Within GGA-PBEsol, a Ba atom occupying a La lattice site in TaLaMg₂O₆ [R-3] (site fraction 1/4) (remark: doubtful) is found to have an energy of substitution of 4.5 eV.

Within GGA-PBEsol, the (010) Al₃Ga₂P₃As₂ surface [Cm] (t_film = 7.8 Å) is found to have a VBM depth below vacuum of 5.4 eV.

A (0001) surface slab of Ag₃Au (~9 Å thick, outermost Ag replaced by Pt) was studied in GGA-PBE, where its WF equals 5.5 eV.

In₂AlSc₃Y₂N₈ [Pmm2] was studied in r²SCAN, where its one-third of the trace of the high-frequency dielectric tensor equals 8.234 and its n_∞ (orientational average) equals 2.869.

Within rev-vdW-DF2, 1T-PtSSe (remark: doubtful: it includes the strain energy of another functional's geometry) is found to have an E_f of -0.4 eV per atom.

Within PET-OMAD-S (machine-learned potential), GeSn₅N₈ [Pm] is found to have an E_f of 0.2 eV per atom.

A two-dimensional crystal of Ge₂SSe [P2₁/m] (3-layer stack) was studied in rev-vdW-DF2, where its mean NN distance equals 2.486 Å, its vertical distance between the top and bottom atoms equals 13.38 Å and its avg. interlayer spacing equals 5.376 Å.

the (001) GeSiO₄ surface [P-42₁m] (t_film = 5.6 Å) was studied in LDA, where its computed min. direct gap equals 3.010 eV.

The (11-20) surface of MoN [P63/mmc] (5.7 Å film) was studied in GGA-PBE, where its specific surface energy equals 2.2 J/m².

Within GGA-PBE, the (111) surface of C [Fd-3m] (4.1 Å film, hydrogen-capped) is found to have a conduction band minimum below the vacuum level of 1.1 eV.

the (101) NiCoSi₄ surface [P4/mmm] (t_film = 9.3 Å) was studied in LDA (remark: doubtful: it includes the strain energy of another functional's geometry), where its specific surface energy equals 1.6 J/m².

Within GGA-PBEsol, GaAl₂YN₄ [P2/m] is found to have a unit-cell parameter a of 5.227 Å, a unit-cell parameter b of 3.086 Å, a lattice parameter c of 5.307 Å, a crystallographic density D_x of 5.497 g/cm3, a mean NN distance of 2.089 Å and a mean Ga–neighbor distance (6 nearest neighbors) of 2.208 Å.

the (110) NbP surface [I4₁md] (t_film = 4.7 Å) was studied in GGA-PBEsol, where its mean NN distance equals 2.484 Å, its slab thickness d between the centres of the outermost atoms equals 3.776 Å and its smallest interatomic separation equals 2.451 Å.

ZnSrBaTeO₆ [F-43m] was studied in revTPSS, where its m_e* equals 0.21 m₀.

An Au atom occupying a Ni lattice site (site 2 of 4) in Ni₉Fe₂Mn [P4/mmm] (5.56% Au-doped) was studied in GGA-PBEsol, where its near-Fermi-level density of states (DOS, window half-width ≈ 0.4 eV) equals 0.796 states/eV per atom, its degree of spin polarisation around E_F equals -41.38 %, its cell spin magnetic moment equals 28.4 μ_B and its highest spin magnetic moment among all atomic sites equals 3.373 μ_B.

the (100) Bi₃Ga₂In surface [I-4m2] (t_film = 9.3 Å) was studied in GGA-PBE (remark: doubtful), where its near-Fermi-level density of states (DOS, window half-width ≈ 0.2 eV) equals 0.063 states/eV per atom.

GaIn₃Tl₄Se₈ [P-42m] was studied in HSE06@PBE, where its computed E_g equals 1.1 eV.

Within r²SCAN, Sn2Si4C5Ge [P3m1] is found to have an E_f of 0.4 eV per atom.

A neutral C vacancy (next to 3 C) in SiC [Cm] (30-atom cell, Si-rich) was studied in LDA (remark: doubtful: it includes the strain energy of another functional's geometry), where its E_f equals 1.1 eV.

Al5SbP3As [P1] was studied in GGA-PBE, where its crystallographic density D_x equals 3.068 g/cm3, its mean NN distance equals 2.426 Å, its unit-cell parameter a equals 5.691 Å, its unit-cell parameter b equals 6.957 Å, its lattice parameter c equals 6.967 Å and its mean P–neighbor distance (4 nearest neighbors) equals 2.401 Å.

A Si atom occupying an Al lattice site in Al₄CuRu [I422] (site fraction 1/16) was studied in optB88-vdW (remark: doubtful: it includes the strain energy of another functional's geometry), where its energy of substitution equals 0.5 eV.

Within GGA-PBEsol, a Zn atom occupying a Ga lattice site (site 2 of 2) in Ga₂InScO₆ [R3] (25% Zn-doped) is found to have a unit-cell parameter a of 5.220 Å, a lattice parameter c of 13.99 Å, an average distance from the impurity site to the 6 nearest atoms of 2.095 Å and a volume change per atom of 1.127 %.

the (110) delta-TiH₂ surface [Fm-3m] (t_film = 4.7 Å) was studied in GGA-PBE, where its slab thickness d between the centres of the outermost atoms equals 3.284 Å and its smallest interatomic separation equals 1.794 Å.

the (11-20) ZnHgO₂ surface [P3m1] (t_film = 3.4 Å) was studied in PBE0+D3(BJ), where its VBM depth below vacuum equals 7.4 eV.